Computed values

H_i in a-InGaZnO4, 168-atom supercell, sample 1, EF at the CBM, referenced to ½H2
functional: DFT (r2SCAN)
remark: a learned potential made the glass; not checked against measurements; includes a lasting rearrangement of the glass
formation energy at the most stable site (charge -1, as a hydroxyl beside two trapped electrons): 0.11 eV